DFT results

Ga1 Ni1 V4 in #65 was studied in PBEsol+DMFT, where its largest lasting moment of a d shell in the paramagnet equals 0.228 μB, its largest instantaneous moment of a d shell equals 1.882 μB and its mass enhancement of the quasiparticles equals 1.287.
Within PBEsol+DMFT, VAu7Cu8 in C2/m (far pair) is found to have a largest lasting moment of a d shell in the paramagnet of 2.907 μB and a largest instantaneous moment of a d shell of 3.207 μB.
Titanium replacing vanadium (Ti_V) in N4 V1 Zr3 in #166 (1 of 4 replaced) was studied in PBEsol+DMFT, where its largest lasting moment of a d shell in the paramagnet equals 1.596 μB and its largest instantaneous moment of a d shell equals 2.256 μB.
Within PBEsol+DMFT, ruthenium replacing titanium (RuTi) in S2 Ti1 in #141 (1 of 8 replaced) is found to have a largest lasting moment of a d shell in the paramagnet of 0.391 μB and a largest instantaneous moment of a d shell of 1.442 μB.
Fe5 Ga1 Ge2 in #139 was studied in PBEsol+DMFT, where its largest lasting moment of a d shell in the paramagnet equals 2.293 μB and its largest instantaneous moment of a d shell equals 2.570 μB.
Within PBEsol+DMFT, Cu1 O6 Ru1 Sr2 in #87 is found to have a largest lasting moment of a d shell in the paramagnet of 1.646 μB, a largest instantaneous moment of a d shell of 2.217 μB and a mass enhancement of the quasiparticles of 2.836.
Within PBEsol+DMFT, the (010) surface of Fe1 Ga1 Ge1 in #70 (film 8.5 angstroms in thickness) is found to have a largest lasting moment of a d shell in the paramagnet of 1.452 μB, a largest instantaneous moment of a d shell of 2.116 μB and a mass enhancement of the quasiparticles of 2.928.
Indium replacing cobalt (InCo) in CsCl-type CoSi in #221 (1 of 16 replaced) was studied in PBEsol+DMFT, where its largest lasting moment of a d shell in the paramagnet equals 0.255 μB and its largest instantaneous moment of a d shell equals 1.334 μB.
The (100) surface of Co1 Cu1 Pt1 in #107 (film 5.3 angstroms in thickness) was studied in PBEsol+DMFT, where its largest lasting moment of a d shell in the paramagnet equals 1.717 μB, its largest instantaneous moment of a d shell equals 1.928 μB and its mass enhancement of the quasiparticles equals 3.670.
Within PBEsol+DMFT, the (110) surface of MgMn2Rh3 in P4/mmm (8.5 Å film) is found to have a largest lasting moment of a d shell in the paramagnet of 4.038 μB and a largest instantaneous moment of a d shell of 4.128 μB.
The (100) surface of P2 Ru2 Tb1 in #139 (film 6.0 angstroms in thickness) was studied in PBEsol+DMFT, where its largest lasting moment of a d shell in the paramagnet equals 0.110 μB, its largest instantaneous moment of a d shell equals 1.451 μB and its mass enhancement of the quasiparticles equals 1.115.
Within PBEsol+DMFT, iridium replacing platinum (IrPt) in Co1 Pt2 Zr1 in #123 (1 of 16 replaced) is found to have a largest lasting moment of a d shell in the paramagnet of 0.649 μB and a largest instantaneous moment of a d shell of 1.537 μB.
Within PBEsol+DMFT, a neutral oxygen-site vacancy (VO) (site 3 of 4) in Fe1 Li1 O8 W2 in #15 (48 atoms per supercell) (remark: not the ground state) is found to have a largest lasting moment of a d shell in the paramagnet of 4.726 μB and a largest instantaneous moment of a d shell of 4.755 μB.
Within PBEsol+DMFT, molybdenum replacing platinum (MoPt) in Ag3 Pt1 in #221 (11.1% Mo substitution) is found to have a largest lasting moment of a d shell in the paramagnet of 3.754 μB and a largest instantaneous moment of a d shell of 3.922 μB.
Within PBEsol+DMFT, O4 V1 W1 in #113 is found to have a largest lasting moment of a d shell in the paramagnet of 0.497 μB and a largest instantaneous moment of a d shell of 1.648 μB.
Within PBEsol+DMFT, Al3 Nb2 Zn1 in #194 is found to have a largest lasting moment of a d shell in the paramagnet of 0.074 μB and a largest instantaneous moment of a d shell of 1.744 μB.
The (100) surface of Co1 Fe1 Ni2 Pt4 in #139 (film 3.8 angstroms in thickness) was studied in PBEsol+DMFT, where its largest lasting moment of a d shell in the paramagnet equals 2.948 μB and its largest instantaneous moment of a d shell equals 3.076 μB.
H4CrO2Cl2 in C2/m was studied in PBEsol+DMFT (remark: not the ground state), where its largest lasting moment of a d shell in the paramagnet equals 3.924 μB and its largest instantaneous moment of a d shell equals 3.973 μB.
Within PBEsol+DMFT, a neutral vanadium-site vacancy (v_V) in B6 V2 W1 in #191 (27 atoms per supercell) is found to have a largest lasting moment of a d shell in the paramagnet of 0.183 μB and a largest instantaneous moment of a d shell of 1.792 μB.
Within PBEsol+DMFT, copper replacing nickel (CuNi) in Ni1 Rh1 Si2 in #99 (1 of 8 replaced) is found to have a largest lasting moment of a d shell in the paramagnet of 0.031 μB and a largest instantaneous moment of a d shell of 1.135 μB.
Within PBEsol+DMFT, Al1 Fe2 Si1 in #221 is found to have a largest lasting moment of a d shell in the paramagnet of 0.190 μB and a largest instantaneous moment of a d shell of 1.589 μB.
Within PBEsol+DMFT, the (100) surface of F3 K1 Mn1 in #11 (film 8.8 angstroms in thickness) (remark: not the ground state) is found to have a largest lasting moment of a d shell in the paramagnet of 4.914 μB and a largest instantaneous moment of a d shell of 4.922 μB.
Within PBEsol+DMFT, Cr1 S8 Sb3 in #166 is found to have a largest lasting moment of a d shell in the paramagnet of 2.332 μB and a largest instantaneous moment of a d shell of 2.813 μB.
A 2D form of Fe1 Ni1 Te1 in #164 (1 layer thick) was studied in PBEsol+DMFT, where its largest lasting moment of a d shell in the paramagnet equals 2.370 μB and its largest instantaneous moment of a d shell equals 2.637 μB.
TiTaMn4 in F-43m was studied in PBEsol+DMFT, where its largest lasting moment of a d shell in the paramagnet equals 0.804 μB and its largest instantaneous moment of a d shell equals 2.174 μB.
The (101̄1) surface of hcp Ni (film 7.5 angstroms in thickness) was studied in PBEsol+DMFT, where its largest lasting moment of a d shell in the paramagnet equals 0.627 μB, its largest instantaneous moment of a d shell equals 1.044 μB and its mass enhancement of the quasiparticles equals 3.262.
Within PBEsol+DMFT, BaFeRhP2 in I-4m2 is found to have a largest lasting moment of a d shell in the paramagnet of 0.204 μB, a largest instantaneous moment of a d shell of 1.752 μB and a mass enhancement of the quasiparticles of 1.214.
Within PBEsol+DMFT, selenium replacing oxygen (SeO) (2-fold site) in Cu1 O3 Si1 in #51 (1 of 18 replaced) (remark: not the ground state) is found to have a largest lasting moment of a d shell in the paramagnet of 0.866 μB and a largest instantaneous moment of a d shell of 0.942 μB.
Ga1 Mn1 Ni1 Rh1 in #216 was studied in PBEsol+DMFT, where its largest lasting moment of a d shell in the paramagnet equals 3.736 μB and its largest instantaneous moment of a d shell equals 3.867 μB.
Within PBEsol+DMFT, iron replacing nickel (FeNi) in Ni1 Pt1 W6 in #123 (1 of 4 replaced) is found to have a largest lasting moment of a d shell in the paramagnet of 1.203 μB and a largest instantaneous moment of a d shell of 2.101 μB.
Within PBEsol+DMFT, Fe6 Ge4 Mg1 in #166 is found to have a largest lasting moment of a d shell in the paramagnet of 1.560 μB, a largest instantaneous moment of a d shell of 2.217 μB and a mass enhancement of the quasiparticles of 3.705.
Within PBEsol+DMFT, Ru2Pt2NiAl5 in P4/mmm is found to have a largest lasting moment of a d shell in the paramagnet of 0.072 μB and a largest instantaneous moment of a d shell of 1.359 μB.